three-coordinate P bonded to three Ge atoms in place of a dangling-bond Ge near the GeO2/Ge(001) boundary, 1.4 Å deep in Ge, measured from interface 2
functional: DFT-HSE06
remark: one site in one model
net spin moment (charge state 0): 0.00 μB
length of the P atom's shortest bond, to Ge (charge state 0): 2.393 Å
intrinsic atomic orbital (IAO) charge of the P atom (charge state 0): -0.10 e

an O vacancy near the interface of amorphous La2O3 on amorphous HfO2, 5.8 Å into the amorphous La2O3 from interface 2, at a site bonded to 4 La
functional: HISS
remark: one site in one model; includes a wider rearrangement of the stack; not converged with the cell's size; a lower structure may be missing; the same calculation in HSE06 missed its lab check
effective correlation energy U (charge +1): 0.42 eV

Al(CH3)3I* + Cu* → Al(CH3)2I* + Cu(CH3)* on η2-CuAl(001) (axes b < c < a) with mixed Al/Cu termination
functional: RPBE//rev-vdW-DF2
remark: this method puts whole depositions too far uphill
reaction energy (each species adsorbed separately): -0.63 eV

α-Ge, nearest-neighbor Sb_{Ge}–In_{Ge} pair, global-minimum configuration found for each charge state
functional: DD-r²SCAN
lowest principal value of the elastic dipole (positive if it expands the crystal) (charge 0): 9.5 eV
middle principal value of the elastic dipole (positive if it expands the crystal) (charge 0): 10.7 eV
highest principal value of the elastic dipole (positive if it expands the crystal) (charge 0): 10.7 eV

non-crystalline InGaZnO4, reaction In-O + HBr → In-Br + H-O of one molecule with one In-O bond, one representative 2.2 Å In–O bond, attacked In bonded to 5 O, leaving O bonded to 2 Zn and 2 In at 103°, 104° and 105° to the bond, product state
functional: r²SCAN+rVV10
remark: a learned potential made the glass; other bonds change too; the molecule falls apart with no barrier
Bader charge of the attacked In: 1.88 e
Bader charge of the leaving O: -1.26 e
Bader charge of the molecule's Br: -0.56 e
Bader charge of the transferred H: 0.62 e

InN (P63mc) with Sn on 2.78% of the In sites (8.9×10²⁰ cm⁻³), periodic array of neutral dopants, at the undoped r2SCAN lattice, no spin-orbit coupling
functional: HSE06 on r²SCAN geometries
remark: not checked against measurements
number of free electrons per dopant: 1
theoretical band gap of the undoped host: 0.660 eV

aqueous cleavage of the Si-O bond of Si(CH3)2-O in the ring Si(CH3)2O(SiH2O)3 (a cluster model of a low-k organosilicate) by HF2⁻, plus 3 explicit H2O, etchant conc. 1 M, proceeding associatively
functional: LC-ωPBE-D3(BJ)/SMD//B3LYP-D4
remark: this method missed its lab check; in ωB97M-V/SMD it lies below a neighboring minimum, so is no barrier from that side
Gibbs energy of the second transition state relative to the separated reactants (Si-O breaks and H transfer, 25 °C): 74.9 kJ/mol

slab model of the tetragonal Hf0.5Zr0.5O2 (101) surface (P42/nmc, free-standing, 6 cation layers), indexed on a 3.6 × 3.6 × 5.2 Å cell, Hf and Zr in alternate planes, with 2 H2O taken up on each face, doped with 1 Ge for Hf per 45 Å² cell, dopants in the second cation layer at the face with the higher vacuum level before doping
functional: r²SCAN on r²SCAN+rVV10 geometries
remark: not checked against measurements; sensitive to the arrangement of H
change on doping in the vacuum-level step (face with the higher vacuum level before doping minus face with the lower vacuum level before doping): -0.05 eV